| Formula | Symmetry | Functional | Remark | Energy of mixing from BaF2 and BaCl2 in the Fm-3m structure [meV/atom] |
|---|---|---|---|---|
| Ba2ClF3 | No. 224 | DFT-PBEsol | doubtful: the cell and its end members may not have kept one structure | 178.0 |